CsCl-type RuSi(110) slab with one Sc-for-Ru substitution 0.2 Å below its Ru/Si-terminated surface | rev-vdW-DF2 | height of Sc above the clean surface's top atoms: 0.33 Å | displacement of Sc from the lattice site: 0.50 Å | distance from Sc to the nearest Si: 2.72 Å | distance from Sc to the nearest Ru: 2.97 Å | Bader charge of Sc: 1.40 e | largest displacement of a host atom: 0.27 Å
Sc in place of one Rh atom 0.5 Å below the Si-terminated MnP-type RhSi(011) surface, axes b < a < c, Sc relaxes off the site | rev-vdW-DF2 | height of Sc above the clean surface's top atoms: 0.34 Å | displacement of Sc from the lattice site: 0.92 Å | distance from Sc to the nearest Si: 2.63 Å | distance from Sc to the nearest Rh: 2.72 Å | Bader charge of Sc: 1.41 e | largest displacement of a host atom: 0.18 Å
single Sc-for-Rh substitution 2.3 Å under the mixed Al–Rh termination of RhAl(110) | rev-vdW-DF2 | height of Sc above the clean surface's top atoms: -1.85 Å | displacement of Sc from the lattice site: 0.40 Å | distance from Sc to the nearest Rh: 2.60 Å | distance from Sc to the nearest Al: 2.73 Å | Bader charge of Sc: 1.26 e | largest displacement of a host atom: 0.46 Å